Calculated properties

TiTa3Co2 (Fmm2) | DFT-r2SCAN | reflectance (450 nm) 55 % | reflectance (550 nm) 58 % | reflectance (633 nm) 60 % | reflectance (650 nm) 61 %
ordered Sr0.05Ca0.95 (P4/mmm) | DFT-r2SCAN | shear modulus 8.9 GPa | Young's modulus 22.9 GPa | Poisson ratio 0.28 | density 1.61 g/cm³ | hydrostatic bulk modulus 17.5 GPa | universal anisotropy index 3.5
RbCH4 (Pnma) | r2SCAN+rVV10 | states at the Fermi level per eV per atom of its element (C 2p) 0.006 | states at the Fermi level per eV per atom of its element (H 1s) 0.004
calcium gallate (Ama2) | r2SCAN + spin-orbit coupling | valence spin splitting 0.00 meV | conduction spin splitting 0.00 meV
Co3Ir3Ti2 (Pmmm) | DFT-r2SCAN | nearest neighbours (Co–Ir) 2.61 Å | nearest neighbours (Ti–Co) 2.62 Å | nearest neighbours (Ti–Ir) 2.62 Å
Fe8Mo3Nb (P3m1) | DFT-r2SCAN | nearest neighbours (Fe–Fe) 2.37 Å | nearest neighbours (Mo–Fe) 2.75 Å | nearest neighbours (Nb–Fe) 2.82 Å
As2MnNb6 (P-62m) | DFT-r2SCAN | states at the Fermi level per eV per atom of its element (Nb 4d) 0.60 | states at the Fermi level per eV per atom of its element (Mn 3d) 0.68 | states at the Fermi level per eV per atom of its element (As 4s) 0.011 | states at the Fermi level per eV per atom of its element (As 4p) 0.086
Au3Ca3In (C2/m) | DFT-r2SCAN | mean Bader basin volume (Ca) 15.1 Å³ | mean Bader basin volume (Au) 35.3 Å³ | mean Bader basin volume (In) 25.4 Å³
Mg3PdRu2Sn3 (P-62m) | DFT-r2SCAN | mean Bader charge (Mg) 1.58 e | mean Bader charge (Ru) -1.19 e | mean Bader charge (Pd) -1.87 e | mean Bader charge (Sn) -0.16 e
Sr2HfTcO6 (Fm-3m) | DFT-r2SCAN | volume 13.2 Å³/atom
Co2MnNZn (P4/mmm) | DFT-r2SCAN | energy of formation -0.17 eV/atom
LaY2Ir (Pnma) | DFT-r2SCAN | nearest neighbours (La–Ir) 2.72 Å | nearest neighbours (Y–Ir) 2.85 Å